First-principles data

Pt₂NiCuAl₆ (space group P3m1)
functional: optPBE-vdW
heat of formation: -0.71 eV atom⁻¹

PdFe₁₅ (space group Pm3̄m)
functional: OFR2
remark: doubtful: it includes the strain energy of another functional's geometry
heat of formation: 0.02 eV atom⁻¹

LaNi₄Al₃ (space group R3̄m)
functional: PET-OMat-S (machine-learned potential)
heat of formation: -0.56 eV atom⁻¹

Nb₃VPt₈ (space group Immm)
functional: vdW-DF
remark: doubtful: it includes the strain energy of another functional's geometry
heat of formation: -0.60 eV atom⁻¹

Ba₄Li₈SnBiAs₆ (space group I4̄2m)
functional: GAM
heat of formation: -0.45 eV atom⁻¹

In₅Br₄I (space group C2/m)
functional: DFT (LDA)
remark: doubtful: it includes the strain energy of another functional's geometry
heat of formation: -0.70 eV atom⁻¹

Ti₃SiB (space group Cmcm)
functional: r²SCAN+SOC
heat of formation: -0.64 eV atom⁻¹

Mo4CrSi3 (space group I4/mcm)
functional: MACE-MPA-0 (machine-learned potential)
heat of formation: -0.40 eV atom⁻¹

MnFePdNi9 (space group P4mm)
functional: PET-OMat-S (machine-learned potential)
heat of formation: -0.06 eV atom⁻¹

CrMoP₂ (space group P6̄m2), P6̄m2 ordered phase, 19% dissimilar pairs
functional: OFR2
remark: doubtful: it includes the strain energy of another functional's geometry
heat of formation: -0.54 eV atom⁻¹

Mn₆RuPd (space group Pm3̄)
functional: DFT (LDA)
remark: not the ground state; doubtful: it includes the strain energy of another functional's geometry
heat of formation: 0.72 eV atom⁻¹

GaSbAl₄N₂P₄ (space group Cm)
functional: DFT (LDA)
remark: doubtful: it includes the strain energy of another functional's geometry
heat of formation: -0.53 eV atom⁻¹